First-principles data

[r2SCAN] In2Pt2RuSnY3 (space group Amm2): net magnetization = 0.00 μB per atom
[r²SCAN+rVV10] K3Te6UY2 (space group C2/m): net magnetization = 0.25 μB per atom
[r2SCAN] Fe2NpSi2 (space group I4/mmm): net magnetization = 0.00 μB per atom
[r2SCAN] NbSnTi6 (space group Amm2): net magnetization = 0.00 μB per atom
[r2SCAN] AuGdOSe (space group Cmme): net magnetization = 0.00 μB per atom
[r2SCAN] Mn2P12Ti (space group C2/c): net magnetization = 0.03 μB per atom
[r²SCAN+U] CaLa2Fe3O9 (space group Pnma): net magnetization = 0.00 μB per atom
[r2SCAN] EuInPt2Si (space group P4/nmm): net magnetization = 0.00 μB per atom
[r2SCAN] Nb2FeGe2 (space group C2/m): net magnetization = 0.00 μB per atom
[r2SCAN] Co2PtRh2 (space group C2/m): net magnetization = 1.22 μB per atom
[r2SCAN] CoCrGaNi (space group F-43m): net magnetization = 1.01 μB per atom
[r2SCAN] Co2LaY (space group Pmc2_1): net magnetization = 0.00 μB per atom
[r²SCAN+rVV10] Cl6MgNaSn (space group P-31c): net magnetization = 0.11 μB per atom
[r2SCAN] Al3Hf2Sc (space group Imma): net magnetization = 0.10 μB per atom
[r²SCAN+U] MgNi2AsO6 (space group P1): net magnetization = 0.00 μB per atom
[r2SCAN] Mg4ScZr2 (space group I4/mmm): net magnetization = 0.08 μB per atom
[r²SCAN+U] Cu3Fe4V6O24 (space group P1): net magnetization = 0.03 μB per atom
[r2SCAN] Eu8In3 (space group P-1): net magnetization = 5.18 μB per atom
[r2SCAN] BaGa2GeMn (space group P4/mmm): net magnetization = 0.00 μB per atom
[r2SCAN] Gd2PbRh2 (space group Cmmm): net magnetization = 0.00 μB per atom
[r2SCAN] C3Cr2Si3V4 (space group C2/c): net magnetization = 0.00 μB per atom
[r2SCAN] Ti5Ga2Sn (space group I4/mcm): net magnetization = 0.56 μB per atom
[r2SCAN] Fe2Pd9Zn (space group P4/mmm): net magnetization = 0.77 μB per atom
[r2SCAN] Ag2F8Ru (space group C2/m): net magnetization = 0.00 μB per atom
[r²SCAN+U] Br5Pu2Rb (space group I4/mcm): net magnetization = 1.50 μB per atom
[r²SCAN+rVV10] Bi2EuMn (space group I4/mmm): net magnetization = 0.00 μB per atom
[r²SCAN+rVV10] Ga2PaCl8 (space group C2/m): net magnetization = 0.09 μB per atom
[r2SCAN] Ge2MnY2 (space group C2/m): net magnetization = 0.00 μB per atom
[r²SCAN+rVV10] CaNSnSr2 (space group P4/mmm): net magnetization = 0.00 μB per atom
[r2SCAN] fluorite-type ytterbium dihydride: net magnetization = 0.00 μB per atom
[r2SCAN] Al4Rh5Zr (space group P4/mmm): net magnetization = 0.00 μB per atom
[r²SCAN+U+rVV10] CuF8Sb2 (space group C2/m): net magnetization = 0.00 μB per atom